DFT results

When CsAcSnS3 (P21/m) is calculated with r2SCAN+rVV10, the centre of gravity of the occupied Sn 5s states with respect to the top of the valence band is -5.77 eV, the n(Sn 5p) per atom summed over filled states is 1.9, the n(S 3p) per atom summed over filled states is 4.8 and the centre of gravity of the occupied S 3p states with respect to the top of the valence band is -2.07 eV. When PaI3Br (C2/m) is calculated with r2SCAN+rVV10, the centre of gravity of the occupied Br 4p states with respect to the top of the valence band is -3.93 eV. We ran r2SCAN+rVV10 on HgPuH2Cl8 (P-1) and found that its centre of gravity of the occupied H 1s states with respect to the top of the valence band is -5.48 eV, its n(Cl 3p) per atom summed over filled states is 5.3 and its centre of gravity of the occupied Cl 3p states with respect to the top of the valence band is -1.89 eV. We ran r2SCAN+rVV10 on KSrGeCl5 (C2/c) and found that its centre of gravity of the occupied Cl 3p states with respect to the top of the valence band is -2.05 eV. We ran r2SCAN+rVV10 on orthorhombic RbAuThTe3 (No. 63) and found that its centre of gravity of the occupied Th 5f states with respect to the top of the valence band is -1.28 eV, its n(Te 5s) per atom summed over filled states is 1.7, its centre of gravity of the occupied Te 5s states with respect to the top of the valence band is -10.76 eV, its n(Te 5p) per atom summed over filled states is 4.6 and its centre of gravity of the occupied Te 5p states with respect to the top of the valence band is -2.23 eV. When triclinic Rb2PbRhCl8 (No. 2) is calculated with r2SCAN+rVV10, the centre of gravity of the occupied Rh 4d states with respect to the top of the valence band is -2.50 eV, the n(Cl 3p) per atom summed over filled states is 5.4 and the centre of gravity of the occupied Cl 3p states with respect to the top of the valence band is -2.40 eV. We ran r2SCAN+rVV10 on orthorhombic Rb2CaPbSb2 (No. 72) and found that its centre of gravity of the occupied Sb 5s states with respect to the top of the valence band is -8.72 eV, its n(Sb 5p) per atom summed over filled states is 4.3 and its centre of gravity of the occupied Sb 5p states with respect to the top of the valence band is -1.89 eV. When monoclinic GaTe (No. 12) is calculated with r2SCAN+rVV10, the centre of gravity of the occupied Te 5p states with respect to the top of the valence band is -3.04 eV. We ran r2SCAN+rVV10 on orthorhombic Cs3AlSb2 (No. 72) and found that its centre of gravity of the occupied Sb 5p states with respect to the top of the valence band is -1.27 eV. We ran r2SCAN+rVV10 on monoclinic AgSbCl6 (No. 12) and found that its centre of gravity of the occupied Cl 3p states with respect to the top of the valence band is -2.70 eV. When rhombohedral CsRb2Np3S8 (No. 160) is calculated with r2SCAN+rVV10, the centre of gravity of the occupied Np 5f states with respect to the top of the valence band is -0.92 eV, the n(S 3p) per atom summed over filled states is 4.6 and the centre of gravity of the occupied S 3p states with respect to the top of the valence band is -1.97 eV. When monoclinic AgAsBr4 (No. 15) is calculated with r2SCAN+rVV10, the centre of gravity of the occupied Br 4p states with respect to the top of the valence band is -2.55 eV. We ran r2SCAN+rVV10 on monoclinic Ba2MgIn2As4 (No. 12) and found that its centre of gravity of the occupied As 4s states with respect to the top of the valence band is -10.50 eV, its n(As 4p) per atom summed over filled states is 4.3 and its centre of gravity of the occupied As 4p states with respect to the top of the valence band is -2.50 eV. When orthorhombic SrAg2SnS4 (No. 23) is calculated with r2SCAN, the centre of gravity of the occupied S 3p states with respect to the top of the valence band is -3.78 eV. When monoclinic RbCaSbS4 (No. 11) is calculated with r2SCAN+rVV10, the centre of gravity of the occupied S 3p states with respect to the top of the valence band is -1.66 eV. When orthorhombic BaLaAuS3 (No. 62) is calculated with r2SCAN+rVV10, the centre of gravity of the occupied Au 5d states with respect to the top of the valence band is -3.53 eV, the n(S 3p) per atom summed over filled states is 4.9 and the centre of gravity of the occupied S 3p states with respect to the top of the valence band is -2.26 eV. When Rb3GaS3 (C2/m) is calculated with r2SCAN+rVV10, the centre of gravity of the occupied S 3p states with respect to the top of the valence band is -1.03 eV. When orthorhombic Ba2MnThSe5 (No. 36) is calculated with r2SCAN+rVV10, the centre of gravity of the occupied Th 5f states with respect to the top of the valence band is -1.38 eV, the n(Se 4p) per atom summed over filled states is 5.0 and the centre of gravity of the occupied Se 4p states with respect to the top of the valence band is -1.87 eV. We ran r2SCAN+U+rVV10 on MnPaCl6 (P-31m) and found that its centre of gravity of the occupied Cl 3p states with respect to the top of the valence band is -4.13 eV. When orthorhombic CsLaMnTe3 (No. 63) is calculated with r2SCAN+rVV10, the centre of gravity of the occupied Mn 3d states with respect to the top of the valence band is -2.80 eV, the n(Te 5s) per atom summed over filled states is 1.8, the centre of gravity of the occupied Te 5s states with respect to the top of the valence band is -9.98 eV, the n(Te 5p) per atom summed over filled states is 4.8 and the centre of gravity of the occupied Te 5p states with respect to the top of the valence band is -1.45 eV. We ran r2SCAN+U+rVV10 on MnPuCl6 (C2/m) and found that its centre of gravity of the occupied Cl 3p states with respect to the top of the valence band is -2.20 eV. When defect chalcopyrite HgAl2Te4 is calculated with r2SCAN+rVV10, the centre of gravity of the occupied Te 5p states with respect to the top of the valence band is -2.15 eV. When Cd5GeBr12 (C2/m) is calculated with r2SCAN+rVV10, the centre of gravity of the occupied Br 4p states with respect to the top of the valence band is -2.20 eV. When orthorhombic RbTbCdTe3 (No. 63) is calculated with r2SCAN+rVV10, the centre of gravity of the occupied Te 5s states with respect to the top of the valence band is -10.47 eV, the n(Te 5p) per atom summed over filled states is 4.8 and the centre of gravity of the occupied Te 5p states with respect to the top of the valence band is -1.84 eV.